Calculated properties

InGaZnO<sub>4</sub> in the amorphous phase, O atom (bonded to 2 In and 1 Ga; 3.43 Å from the defect) at an O vacancy (charge +2; the missing O was bonded to 3 In and 1 Ga; nearest metals In at 2.2 Å, Ga at 2.2 Å, In at 2.4 Å, In at 2.9 Å and Zn at 3.5 Å) by LAK on r2SCAN geometries (remark: such values missed their lab check; a learned potential made the glass) → nuclear quadrupole coupling constant C_Q of ¹⁷O 3.80 MHz